First-principles data

HISS gives the (010) surface of SrTeO4 (P2/c) (12.1 Å film) a calculated smallest direct gap of 4.815 eV.

hybrid DFT (HSE06) gives orthorhombic InGaAsSb (P222_1, #17) a calculated smallest direct gap of 0.167 eV.

HSEsol gives the (010) orthorhombic InAlN2 surface (Pna2_1, #33) (16.6 Å slab) a calculated smallest direct gap of 2.507 eV. Measurements on Al0.5In0.5N (alloy, wurtzite, P63mc) find an optical gap of 2.56 eV (film, sputtered on sapphire, degenerate n-type 10^20-10^21 cm-3, Burstein-Moss shifted).

hybrid DFT (HSE06) gives the (010) imiterite Ag2HgS2 surface (11.8 Å slab) a calculated smallest direct gap of 1.677 eV.

DFT (LDA) predicts that the (001) surface of CsKO (C2/m) (13.5 Å film) has a calculated smallest direct gap of 0.467 eV.

DFT (r2SCAN) predicts that the (100) tetragonal K2NaScF6 surface (I4/m, #87) (8.9 Å slab) has a calculated smallest direct gap of 5.591 eV.

DFT-PBEsol gives the (001) orthorhombic KAs surface (P2_12_12_1, #19) (5.8 Å slab) a calculated smallest direct gap of 0.982 eV.

hybrid DFT (HSE06) predicts that the (100) surface of Zn4O3S (I-42m) (11.9 Å film) has a calculated smallest direct gap of 1.161 eV.